baddeleyite-type hafnium oxide, nearest-neighbor H_i–F_O pair, 3-fold Hf-coordinated O site, mean distance 2.08 Å, total magnetic moment 1 μB for q = +1 and 0 μB for q = 0, metastable configuration for q = 0 / HISS (remark: one charge is never the lowest (negative U); a lower electronic state was found; the host also self-traps holes; such values missed their lab check) / vertical emission energy if radiative (hole capture at charge 0): 5.32 eV